First-principles data

Compound & Space group & Theory & Remark & E_form [eV atom⁻¹] \\
\hline
Pt₃MnSe₈ & C2/m & OFR2 & doubtful: it includes the strain energy of another functional's geometry & -0.45 \\